First-principles data

TiPbO₄ in Cmmm, under biaxial strain of +2.4% in the (001) plane by DFT-PBE -> theoretical energy band gap 0.6 eV
SnSi2CGe2 in Imm2, +2.4% biaxial strain in the (001) plane by DFT-PBEsol -> mean density of states in a window of roughly ±0.2 eV centred on EF 0.217 states/eV per atom, E_strained − E_unstrained 8.594 meV atom⁻¹, mean in-plane stress σ∥ (positive = tensile) 3.018 GPa
GaAl₃N₄ in P3m1, P = 3 GPa by DFT-PBE -> unit cell dimension a 3.135 Å, lattice constant c 20.21 Å, density 3.992 g/cm³, average nearest-neighbour interatomic distance 1.904 Å, shortest bond length from Al to its first coordination sphere 1.900 Å, longest center-to-vertex distance in the Al coordination polyhedron 1.903 Å
W₂Hf₃N₅ in R-3m by rSCAN (remark: doubtful: it includes the strain energy of another functional's geometry) -> enthalpy of formation -1.2 eV atom⁻¹